| compound | system | method | remark | result |
|---|---|---|---|---|
| bare Ru(0001) | C atom (bonded to O and W; one of 3 alike) of intact adsorbed W(CO)6, coverage 0.99 per nm² | RPBE ΔSCF on r2SCAN+rVV10 geometries | its lab check passed, but had no case like this; at best metastable, as a reacted form is lower | core-level C 1s binding energy (from the Fermi level, calibrated to one measured line) 285.60 eV |
| amorphous ternary oxide containing indium and zinc in a mole ratio of 5 to 1 | In atom (neighbours O at 2.10, 2.10, 2.15 and 2.19 Å; H at 1.87 Å; nearest metal Zn at 2.92 Å; 1.87 Å from the defect) at interstitial H (charge -1; as H on metal; nearest metals In at 1.9 Å, In at 2.0 Å, In at 2.2 Å, In at 3.2 Å and Zn at 3.3 Å) | r2SCAN | such values missed their lab check, which had only other elements; a learned potential made the glass; usually not the lowest form at this charge; the sign means little, as η is near 1 | quadrupole coupling C_Q of ¹¹⁵In 170 MHz; field-gradient asymmetry η 0.95 |